Calculated properties

1. In2Ga3Al2N7 (Cm, No. 8), neutral missing N atom (next to 2 Al, 1 Ga and 1 In), supercell size: 42 atoms, reference: pure elements: PET-OMat-S (machine-learned potential) formation enthalpy 2.91 eV
2. ZrSi2C3 (Pmm2, No. 25): LDA calculated electronic gap between occupied and empty levels 0.020 eV
3. Mg3Ni2In2 (R-3m, No. 166), (10-11) facet, 11.5 Å thick film: LDA (remark: doubtful: it includes the strain energy of another functional's geometry) surface energy 1.10 J m-2
4. Ti2InN (R3m): PBEsol mean atomic volume 14.0 Å³ per atom
5. Mg5Ni3O8 (R-3m, No. 166), neutral missing O atom (next to 4 Mg and 2 Ni), simulation box of 32 atoms: r2SCAN average nearest-neighbor outward relaxation at the defect site -0.002 Å, maximum atomic displacement in the host lattice 0.147 Å
6. rhombohedral graphite (carbon) (R-3m, No. 166), Ge on a lattice site, sublattice concentration 1/64: HSE06 (remark: doubtful: it includes the strain energy of another functional's geometry) substitution energy E_sub 5.71 eV
7. Ag3SiTe4 (I-42m, No. 121): MACE-MPA-0 (machine-learned potential) elastic constant C44 13.39 GPa, ν (Hill average) 0.374, speed of sound (longitudinal, polycrystalline) 2.853 km s⁻¹, polycrystalline transverse sound velocity 1.281 km s⁻¹, Debye temperature from elastic wave velocities 135.8 K
8. HfZrSe2Te2 (Pm, No. 6): MVS calculated Eg 0.22 eV